Compound & Space group & System & Theory & Remark & Result & experiment \\
\hline
AgFLi$_{2}$O$_{4}$S & P$\bar{4}$2m, No. 111 & - & PBEsol & - & mean electronic relative permittivity 2.936; long-wavelength refractive index (mean over directions) 1.714 & - \\
ordered MgAl$_{0.75}$Ga$_{0.25}$AsO & P1, No. 1 & - & r2SCAN & - & mean electronic relative permittivity 6.586; long-wavelength refractive index (mean over directions) 2.566 & - \\
Hg$_{2}$Se$_{4}$Si & I$\bar{4}$, No. 82 & - & PBEsol & doubtful & mean electronic relative permittivity 10.20; long-wavelength refractive index (mean over directions) 3.194 & - \\
AlIrMgTi & F$\bar{4}$3m, No. 216 & - & r2SCAN & - & mean electronic relative permittivity 18.96; long-wavelength refractive index (mean over directions) 4.354; birefringence (extraordinary less ordinary index) 0.000 & - \\
coesite (SiO2) & C2/c & +1.2% biaxial strain in the (100) plane & r2SCAN+D3(BJ) & - & mean electronic relative permittivity 2.522; long-wavelength refractive index (mean over directions) 1.588 & unstrained SiO2 (moganite, C2/c): refractive index 1.52 (at 589 nm, mean index); unstrained SiO2 (phase not stated): electronic permittivity 2.3 (from n squared) \\
hexagonal gallium(III) phosphide & - & +1.5% biaxial strain parallel to (11$\bar{2}$0) & BLYP & doubtful & mean electronic relative permittivity 11.23; long-wavelength refractive index (mean over directions) 3.350 & unstrained GaP (cubic, F-43m): electronic permittivity 9.1; unstrained GaP (zinc blende, F-43m): refractive index 3.452 (at 545 nm) \\
SrAgSeCl & P4/nmm & on the lattice of SrAgTeCl & r2SCAN & doubtful & mean electronic relative permittivity 5.386; long-wavelength refractive index (mean over directions) 2.321 & - \\
AgLa$_{5}$S$_{8}$ & I$\bar{4}$, No. 82 & - & PBEsol & - & mean electronic relative permittivity 8.890; long-wavelength refractive index (mean over directions) 2.982; birefringence (extraordinary less ordinary index) -0.042 & - \\
Ga$_{4}$S$_{7}$Sr & C2/c, No. 15 & - & r2SCAN+D4 & - & mean electronic relative permittivity 4.880; long-wavelength refractive index (mean over directions) 2.209 & - \\
Sc3AuO6 & P-1 & - & r2SCAN & - & mean electronic relative permittivity 5.337; long-wavelength refractive index (mean over directions) 2.310 & - \\
NaCaLuH6 & P-6 & - & AK13 & - & mean electronic relative permittivity 3.356; long-wavelength refractive index (mean over directions) 1.832; birefringence (extraordinary less ordinary index) 0.066 & - \\
Cd4As3P5 & P2 & - & PBEsol & doubtful & mean electronic relative permittivity 13.19; long-wavelength refractive index (mean over directions) 3.632 & - \\